DFT results

Crystal, Space group, System, Method, Remark, Substitution energy [eV]
Cu1 Mg1 Sb1, Pnma, "Bi incorporated on the Sb sublattice (Bi_Sb), 1-in-16 replacement", r2SCAN+D3(BJ)-ATM+SOC, doubtful: it includes the strain energy of another functional's geometry, 0.7